Calculations on the band of the O-H stretch of weakly hydrogen-bonded OH bonded to Si (the higher in wavenumber of 2 such; 4 modes per cell) at the reacting site after the step O-MoOCl3* + H2O → O-MoOCl2(OH)* + HCl (earlier: MoOCl4 binds at O-H and loses Cl as HCl) on (101) surface of α-cristobalite SiO₂ with 4.9 Q³ silanols/nm² (computational cell 1.6 nm² in area) with rev-vdW-DF2 (remark: not checked against measurements; the product may have lower forms) yield an infrared intensity (per cell, field normal to the surface) of 37 km/mol.

With rev-vdW-DF2, we obtain for an ordered monolayer of the sulfonic acid C6H6O3S (R-SO3H → RSO3* + ½ H2, R = phenyl) on clean Ta(110) (2-molecule cell, 5.21 molecules/nm²) (remark: a packing with broken molecules is lower, so the layer may not last) a mean number of bonds to the surface of 3 per molecule and a mean bond length from the molecule's O to the surface's Ta of 2.31 Å.

With RPBE//r2SCAN+rVV10, we obtain for the ligand transfer O* + TaF5 → O-TaF4* + F*, which hands F to a top Hf atom (originally bonded to 6 O) on m-HfO₂(1̄11), clean surface (periodic surface cell, 1.31 nm² in area) (remark: not checked against measurements) an adsorption energy before reaction (negative if bound) of -1.80 eV and a reaction energy (from the separated reactants to the product) of -1.25 eV.

With RPBE on rescaled r2SCAN geometries, we obtain for a pair of substitutional molybdenum (replacing ruthenium) and interstitial oxygen atoms in hexagonal Ru (P6₃/mmc, No. 194) (supercell size: 96 sites) (remark: not checked against measurements) a binding energy (of the most stable configuration found, positive if they attract) of 0.467 eV.

Calculations on the hexagonal Co (303̄2) surface (P6₃/mmc, No. 194) (unreconstructed stepped surface, (101̄1) terraces with closely spaced top two planes, PBEsol minimum-energy edge termination with 8-fold coordinated Co as its least coordinated atom) with PBEsol (remark: not checked against measurements) yield a work function of 4.9 eV. As measured, Co (hcp, P63/mmc) has a work function of 5 eV.

With HISS, we obtain for the Li–vacancy complex (Liᵢ–V_Ge) in Ge (total spin moment of 2 μB in the -1 charge state and 1 μB in the -2 charge state) (remark: the spin is unsure; the carrier changes its orbital on the way; from an extrapolated curve; such barriers missed their lab check, and real ones can be far lower) a classical capture barrier from the configuration-coordinate curves (electron capture at charge -1) of 0.09 eV, a Marcus capture barrier (electron capture at charge -1) of 0.13 eV and a Marcus capture barrier (hole capture at charge -2) of 0.04 eV.

With LAK on r2SCAN geometries, we obtain for a Zn atom (bonded to 5 O; to 4 O without the defect; 3.40 Å from the defect) at interstitial H (charge -1; as a hydroxyl; nearest metals Ga at 2.4 Å, Ga at 2.5 Å, Zn at 2.8 Å, Ga at 2.8 Å and Zn at 3.3 Å) in amorphous oxide of Ga and Zn in the atomic ratio 1:2 (remark: such values missed their lab check; a learned potential made the glass; it may ionize in a larger cell; metals trap two of the electrons, and in HSE06 such forms are almost never as stable as charge +1; includes a lasting rearrangement of the glass) a quadrupole coupling C_Q of ⁶⁷Zn of -21.1 MHz.

Calculations on the thermal ALD recipe for Ir on Ir(211) (Ir(acac)3 dose, purge, O₂ dose, purge) (doses: 10 Pa for 2 s then 100 Pa for 10 s, with 5 s purges, acac: acetylacetonate) with a mean-field microkinetic model on optB88-vdW//rev-vdW-DF2 (worse than guessing on published processes) (remark: this model missed its lab check; every site acts as a step edge in the model; the model has no sink for the precursor's carbon, so any that stays limits growth; crowding rests on a rough rule; no growth of Ir, with solid IrO2 favoured; that may be false, as this functional puts deposition too far uphill) yield a net Ir growth per cycle (100 °C) of -0.0098 atoms/nm² and a net Ir growth per cycle (200 °C) of 0.079 atoms/nm².

Calculations on AlH(CH₃)₂* → Al(CH₃)₂* + H* on Cl-precovered Al/Ir-terminated IrAl(110) (7.8 Cl/nm²) (slab area 1.02 × 10⁻¹⁴ cm² per cell) with optB88-vdW//rev-vdW-DF2 (remark: the same calculation in rev-vdW-DF2 missed its lab check on clean surfaces' barriers; the saddle has no imaginary mode on a rigid slab; the layer rearranges into a higher form than its reference, and a lower one may exist; the saddle is mainly another motion than the bond's breaking) yield a reverse activation barrier from the separately adsorbed products of 0.62 eV.

With HISS + one-dimensional multiphonon theory with HSE06 coupling, we obtain for Ni on Sn's site in rutile SnO2 (P42/mnm) (net spin 0 μB at charge 0 and 1 μB at charge -1, in a metastable form at charge -1) (remark: a lower electronic state was found; other routes probably dominate; depends on where the coupling is taken; such values missed their lab check badly, and real capture can be far faster) a direct multiphonon capture cross-section at 300 K (hole capture at charge -1) of 7.8e-20 cm².

Calculations on Mg on Si's site next to P on Si's site in 4H-SiC (P63mc) (4H polytype, charge -1, on the Si site with 4 C at 1.88 to 1.89 Å, atom: P with 4 C at 1.73 to 1.84 Å, part of the defect) with HSE06 ΔSCF on r2SCAN geometries (remark: such values missed their lab check, which had only other elements) yield a core-level P 2p binding-energy shift (relative to P on Si's site at charge +1) of -0.97 eV.

Calculations on the vacancy–Mg complex (V_P–Mg_Ga) in GaP (charge -3, spin 1/2, about Cs symmetry, nucleus: P with 4 Ga at 2.35 to 2.45 Å, 2.45 Å from the atom with the most spin, mean of 2 alike) with DD-PBE0 on HSE06 geometries yield a net spin on the atom (in its Voronoi cell) of 0.017 electrons.